Q: What does HSEsol give for the (001) surface of YbNiGa in Pnma (7.3 Å film) (remark: doubtful: it includes the strain energy of another functional's geometry)?
A: The γ$_{surf}$ is 1.22 J m⁻².

Q: What does hybrid DFT (HSE06) give for a (110)-oriented surface of cubic ScPtPdIn in F$\bar{4}$3m (6.9 Å slab) (remark: doubtful: it includes the strain energy of another functional's geometry)?
A: The γ$_{surf}$ is 1.24 J m⁻².

Q: What does BEEF-vdW give for the (100) surface of Ba2MgP2 in Cmc21 (4.4 Å film) (remark: doubtful: it includes the strain energy of another functional's geometry)?
A: The γ$_{surf}$ is 0.59 J m⁻².

Q: What does DFT-PBEsol give for a (100)-oriented surface of orthorhombic InAlAsSb in Pmn2$_1$ (15.1 Å slab)?
A: The γ$_{surf}$ is 0.52 J m⁻².